{"compound": "C15 Laves phase TaV2", "system": "Sb substitutional on vanadium, 1 in 16", "method": "r²SCAN", "density of states N(E) averaged over approximately E_F ± 0.4 eV [states/eV per atom]": 0.882}
{"compound": "Sc2Rh3Ga", "space_group": "P-3m1", "system": "neutral Sc vacancy (site 1 of 3), 36-atom cell", "method": "HSE", "density of states N(E) averaged over approximately E_F ± 0.4 eV [states/eV per atom]": 0.245}
{"compound": "triclinic W3CrB4", "space_group": "P1", "system": "Se substitutional on B (site 4 of 4), 1 in 16", "method": "rev-vdW-DF2", "density of states N(E) averaged over approximately E_F ± 0.4 eV [states/eV per atom]": 0.462}
{"compound": "rhombohedral ZnGeH6", "space_group": "R-3", "system": "Li substitutional on Zn, 1 in 4", "method": "GGA-PBEsol", "density of states N(E) averaged over approximately E_F ± 0.4 eV [states/eV per atom]": 0.115}
{"compound": "Sr2RuGa6", "space_group": "P-3", "system": "Hg substituting for Ga, 1 in 18", "method": "GGA-PBEsol", "density of states N(E) averaged over approximately E_F ± 0.4 eV [states/eV per atom]": 0.454}
{"compound": "Hf4Zr3C3N4", "space_group": "Cm", "method": "SOGGA11", "density of states N(E) averaged over approximately E_F ± 0.4 eV [states/eV per atom]": 0.241}
{"compound": "Sc6SiAs2Se3", "space_group": "C2/m", "system": "neutral Se vacancy (site 2 of 2), 36-atom cell", "method": "r²SCAN+SOC", "density of states N(E) averaged over approximately E_F ± 0.4 eV [states/eV per atom]": 0.350}
{"compound": "cubic NbIr7", "space_group": "Fm-3m", "system": "neutral Nb vacancy, 32-atom cell", "method": "GGA-PBEsol", "density of states N(E) averaged over approximately E_F ± 0.4 eV [states/eV per atom]": 0.812}
{"compound": "RhNi3Ge4", "space_group": "Pm", "system": "neutral Ge vacancy (site 1 of 4), 32-atom cell", "method": "r²SCAN+rVV10", "density of states N(E) averaged over approximately E_F ± 0.4 eV [states/eV per atom]": 0.379}
{"compound": "tetragonal Ti4In2C", "space_group": "I4_1/amd", "system": "Zr substitutional on Ti (13-fold site), 1 in 16", "method": "GGA-PBEsol", "density of states N(E) averaged over approximately E_F ± 0.4 eV [states/eV per atom]": 0.761}
{"compound": "cubic TiNbCo6", "space_group": "Fm-3m", "system": "neutral Co vacancy, 32-atom cell", "method": "HSE", "density of states N(E) averaged over approximately E_F ± 0.4 eV [states/eV per atom]": 0.253, "electron spin polarization in an energy window around E_F [%]": -35.83, "total spin magnetic moment of the cell [Bohr magnetons]": 18.14, "largest local spin magnetic moment μ_spin [Bohr magnetons]": 1.504}
{"compound": "monoclinic Sc2TiRu3Si3", "space_group": "Cm", "system": "Sb substitutional on Si (next to 3 Ru, 4 Sc and 2 Ti), 1 in 9", "method": "HSE", "density of states N(E) averaged over approximately E_F ± 0.4 eV [states/eV per atom]": 0.277}
{"compound": "tetragonal VSiTe", "space_group": "P4/nmm", "system": "I substitutional on Te, 1 in 8", "method": "r²SCAN+SOC", "density of states N(E) averaged over approximately E_F ± 0.4 eV [states/eV per atom]": 0.574}
{"compound": "PtGaSi", "space_group": "P4/nmm", "system": "neutral Pt-on-Si antisite, 24-atom cell", "method": "HSE", "density of states N(E) averaged over approximately E_F ± 0.4 eV [states/eV per atom]": 0.302}
{"compound": "TaNi2S3", "space_group": "P21/m", "method": "rev-vdW-DF2", "density of states N(E) averaged over approximately E_F ± 0.4 eV [states/eV per atom]": 0.641}
{"compound": "tetragonal Nb8N", "space_group": "P4_2/mnm", "system": "Ta substitutional on Nb (14-fold site), 1 in 32", "method": "GGA-PBEsol", "density of states N(E) averaged over approximately E_F ± 0.4 eV [states/eV per atom]": 0.880}